Calculations on the Pd_Ga defect in zinc-blende gallium(III) arsenide (charge -1, spin 1, about C3v symmetry, nucleus: As with 4 Ga at 2.44 to 2.45 Å, 6.25 Å from the atom with the most spin, mean of 3 alike) with HSE06 hybrid DFT (remark: the ground state is unsure; sensitive to the k-mesh; rough, as it's sensitive to the k-mesh) yield an eQV_zz/h at the ⁷⁵As nucleus of -8.48 MHz and an EFG asymmetry (Vxx − Vyy)/Vzz of 0.84.